| Crystal | Space group | Method | Compression modulus [GPa] |
|---|---|---|---|
| Y3Ni2CuAl3 | P-62m | MACE-MPA-0 (machine-learned potential) | 83 |
| InGaCrAlO₆ | #146 | SevenNet-l3i5 (machine-learned potential) | 191 |
| CaMg5Pt6 | Cmmm | PET-MAD-S 1.6 (machine-learned potential) | 106 |
| Zr₂ScPt₃Zn₃ | #38 | PBEsol | 149 |